DFT results

formula & space group & system & theory & result \\
\hline
PbSn3O4 & - & atomically thin sheet, uniaxially strained by +2.4% along a shortest lattice vector, transverse dimensions unchanged & GGA-PBEsol & energy relative to the unstrained cell 2.160 meV/atom; uniaxial stress, positive in tension 0.942 N/m \\
monoclinic CoPdNi2Ge4 & Pm, no. 6 & - & GGA-PBE & volume 14.5 Å³ per atom \\